DFT results

crystal & symmetry & functional & mean distance from the Cd site to its 3 nearest neighbours [Å] \\
\hline
monoclinic AlTlCd2Cl4 & Cm & r²SCAN & 3.019 \\
monoclinic CdClI & C2/m & r2SCAN+D3(BJ) & 2.682 \\